DFT results

When the (001) surface of La4Y4Sc [I4/mmm] (5.1 Å film) is calculated with r2SCAN meta-GGA, the mean nearest-neighbour (NN) spacing is 3.368 Å, the geometric slab thickness excluding atomic radii is 2.525 Å and the shortest interatomic distance is 3.264 Å.
We ran DFT (PBEsol) on the (001) surface of MnZrS3 [P21/m] (14.4 Å film) and found that its mean nearest-neighbour (NN) spacing is 2.483 Å, its geometric slab thickness excluding atomic radii is 13.02 Å and its shortest interatomic distance is 2.367 Å.
When the (100) surface plane of FeSc5 [C2/m, monoclinic] (film thickness 15.3 Å) is calculated with r2SCAN meta-GGA, the mean nearest-neighbour (NN) spacing is 2.751 Å, the geometric slab thickness excluding atomic radii is 13.45 Å and the shortest interatomic distance is 2.606 Å.
When the (11-20) surface plane of Zn2CdSe3 [P3m1, trigonal] (film thickness 8.2 Å) is calculated with r2SCAN meta-GGA, the mean nearest-neighbour (NN) spacing is 2.442 Å, the geometric slab thickness excluding atomic radii is 6.990 Å and the shortest interatomic distance is 2.384 Å.
We ran r2SCAN meta-GGA on the (10-10) surface of PtAg5 [P-62m] (12.8 Å film) and found that its mean nearest-neighbour (NN) spacing is 2.803 Å, its geometric slab thickness excluding atomic radii is 11.39 Å and its shortest interatomic distance is 2.782 Å.
We ran HSE06 hybrid DFT on the (010) surface plane of CdMgS2 [Pmmn, orthorhombic] (film thickness 13.2 Å) and found that its mean nearest-neighbour (NN) spacing is 2.604 Å, its geometric slab thickness excluding atomic radii is 10.81 Å and its shortest interatomic distance is 2.499 Å.
When the (101) surface plane of AlPd2 [I4/mmm, tetragonal] (film thickness 14.1 Å) is calculated with r2SCAN meta-GGA, the mean nearest-neighbour (NN) spacing is 2.522 Å, the geometric slab thickness excluding atomic radii is 12.98 Å and the shortest interatomic distance is 2.445 Å.
When the (010) surface plane of GaInS2 [P2_1/m, monoclinic] (film thickness 5.5 Å) is calculated with HSE06 hybrid DFT, the mean nearest-neighbour (NN) spacing is 2.335 Å, the geometric slab thickness excluding atomic radii is 4.346 Å and the shortest interatomic distance is 2.133 Å.
We ran r2SCAN meta-GGA on the (11-20) surface of In2Ga2AsSb3 [P3m1] (6.6 Å film) and found that its mean nearest-neighbour (NN) spacing is 2.643 Å, its geometric slab thickness excluding atomic radii is 5.217 Å and its shortest interatomic distance is 2.449 Å.
When the (100) surface of CaTi2WO8 [C2/m] (10.5 Å film) is calculated with HSE06 hybrid DFT, the mean nearest-neighbour (NN) spacing is 1.841 Å, the geometric slab thickness excluding atomic radii is 9.395 Å and the shortest interatomic distance is 1.689 Å.
We ran r2SCAN meta-GGA on the (010) surface of Y6SbTe3S2 [C2/m] (18.5 Å film) and found that its mean nearest-neighbour (NN) spacing is 2.869 Å, its geometric slab thickness excluding atomic radii is 17.10 Å and its shortest interatomic distance is 2.742 Å.
We ran HSE06 hybrid DFT on the (100) surface of CuBiSF2 [Cmcm] (7.7 Å film) and found that its mean nearest-neighbour (NN) spacing is 2.183 Å, its geometric slab thickness excluding atomic radii is 6.654 Å and its shortest interatomic distance is 2.153 Å.
We ran r2SCAN meta-GGA on the (110) surface plane of ZrHf3C4 [P4/mmm, tetragonal] (film thickness 6.9 Å) and found that its mean nearest-neighbour (NN) spacing is 2.270 Å, its geometric slab thickness excluding atomic radii is 4.634 Å and its shortest interatomic distance is 2.227 Å.
When the (010) surface plane of Bi5Sb7 [Cm, monoclinic] (film thickness 13.2 Å) is calculated with r2SCAN meta-GGA, the mean nearest-neighbour (NN) spacing is 2.935 Å and the geometric slab thickness excluding atomic radii is 11.29 Å.
When the (010) surface plane of Nb2CaO6 [C2/m, monoclinic] (film thickness 7.6 Å) is calculated with HSE06 hybrid DFT, the mean nearest-neighbour (NN) spacing is 1.884 Å, the geometric slab thickness excluding atomic radii is 6.150 Å and the shortest interatomic distance is 1.753 Å.
When the (11-20) surface of YbAl2Si2 [P-3m1] (4.1 Å film) is calculated with r2SCAN meta-GGA, the mean nearest-neighbour (NN) spacing is 2.559 Å, the geometric slab thickness excluding atomic radii is 2.446 Å and the shortest interatomic distance is 2.475 Å.
When the (10-11) surface plane of In2Ti3 [R-3m, rhombohedral] (film thickness 3.9 Å) is calculated with DFT (PBEsol), the mean nearest-neighbour (NN) spacing is 2.779 Å, the geometric slab thickness excluding atomic radii is 2.920 Å and the shortest interatomic distance is 2.761 Å.
We ran HSE06 hybrid DFT on the (001) surface of LaVO4 [I41/a] (5.9 Å film) and found that its mean nearest-neighbour (NN) spacing is 1.814 Å, its geometric slab thickness excluding atomic radii is 4.696 Å and its shortest interatomic distance is 1.664 Å.
When the (010) surface plane of TaTlSe3 [Pnma, orthorhombic] (film thickness 5.4 Å) is calculated with HSE06 hybrid DFT, the mean nearest-neighbour (NN) spacing is 2.496 Å, the geometric slab thickness excluding atomic radii is 6.921 Å and the shortest interatomic distance is 2.292 Å.
When the (100) surface plane of Pt3LaSb [I4mm, tetragonal] (film thickness 6.2 Å) is calculated with r2SCAN meta-GGA, the mean nearest-neighbour (NN) spacing is 2.660 Å, the geometric slab thickness excluding atomic radii is 5.830 Å and the shortest interatomic distance is 2.532 Å.
We ran HSE06 hybrid DFT on the (001) surface of Sc2InN3 [P4/nmm] (13.6 Å film) and found that its mean nearest-neighbour (NN) spacing is 2.244 Å, its geometric slab thickness excluding atomic radii is 11.31 Å and its shortest interatomic distance is 2.217 Å.
When the (110) surface plane of AgPd2W [P4/mmm, tetragonal] (film thickness 7.9 Å) is calculated with r2SCAN meta-GGA, the mean nearest-neighbour (NN) spacing is 2.674 Å, the geometric slab thickness excluding atomic radii is 6.247 Å and the shortest interatomic distance is 2.583 Å.
We ran r2SCAN meta-GGA on the (001) surface plane of BiRhSe [P2_13, cubic] (film thickness 6.3 Å) and found that its mean nearest-neighbour (NN) spacing is 2.526 Å, its geometric slab thickness excluding atomic radii is 4.400 Å and its shortest interatomic distance is 2.457 Å.
We ran DFT (PBEsol) on a film, in (001) orientation, of CuAg4 (slab thickness ca. 9 Å, Miller indices {111} in the underlying cubic lattice, Zn substitution at the outermost Ag positions) and found that its mean nearest-neighbour (NN) spacing is 2.610 Å, its z_max − z_min of the atomic positions is 6.751 Å and its nearest-neighbour distance from a substitution site to the rest of the slab is 2.545 Å.
When a free-standing 2D crystal of ThSe2Cl2 [C2/m, monoclinic] (3 ML) is calculated with r2SCAN+D3(BJ), the mean nearest-neighbour (NN) spacing is 2.614 Å, the z_max − z_min of the atomic positions is 17.20 Å and the average spacing between neighboring layers is 6.367 Å.
When the (100) surface of TiWO3 [C2/m] (5.2 Å film) is calculated with r2SCAN meta-GGA, the mean nearest-neighbour (NN) spacing is 1.962 Å, the geometric slab thickness excluding atomic radii is 4.723 Å and the shortest interatomic distance is 1.788 Å.
We ran HSE06 hybrid DFT on the (110) surface plane of Ca3BaGe2 [Pmc2_1, orthorhombic] (film thickness 8.6 Å) and found that its mean nearest-neighbour (NN) spacing is 3.054 Å, its geometric slab thickness excluding atomic radii is 7.908 Å and its shortest interatomic distance is 2.965 Å.
We ran r2SCAN meta-GGA on the (110) surface plane of Sn6CuAu3Pd2 [C2/m, monoclinic] (film thickness 4.1 Å) and found that its mean nearest-neighbour (NN) spacing is 2.673 Å, its geometric slab thickness excluding atomic radii is 3.607 Å and its shortest interatomic distance is 2.644 Å.
When the (10-10) surface plane of TaBaSe3 [P6_3/mmc, hexagonal] (film thickness 18.4 Å) is calculated with r2SCAN meta-GGA, the mean nearest-neighbour (NN) spacing is 2.772 Å, the geometric slab thickness excluding atomic radii is 16.88 Å and the shortest interatomic distance is 2.589 Å.
When the (100) surface plane of Al2Ag2Sr [I4/mmm, tetragonal] (film thickness 6.5 Å) is calculated with r2SCAN meta-GGA, the mean nearest-neighbour (NN) spacing is 2.724 Å, the geometric slab thickness excluding atomic radii is 4.290 Å and the shortest interatomic distance is 2.524 Å.
When the (10-10) surface plane of In3Ag2RhLa3 [P-62m, hexagonal] (film thickness 19.5 Å) is calculated with r2SCAN meta-GGA, the mean nearest-neighbour (NN) spacing is 2.888 Å, the geometric slab thickness excluding atomic radii is 18.08 Å and the shortest interatomic distance is 2.571 Å.
When the (010) surface of Co2Pt2NiAl [C2/m] (7.4 Å film) is calculated with r2SCAN meta-GGA, the mean nearest-neighbour (NN) spacing is 2.485 Å, the geometric slab thickness excluding atomic radii is 5.757 Å and the shortest interatomic distance is 2.446 Å.